DFT results

Task: estimate the GLLB-SC result for Ca2SbPO6 in Fm-3m (at 8 gigapascals).
Answer: theoretical energy gap 3.23 eV

In experiments on unstrained BaTiO3 (Pm-3m), the band gap is 3.41 eV (thermal gap from high-temperature equilibrium conductivity (above 600 C), conductivity minimum vs PO2).
Task: estimate the PBE0 result for cubic BaTiO3 (+2.25% shear deformation between [110] and [001]).
Answer: theoretical energy gap 3.85 eV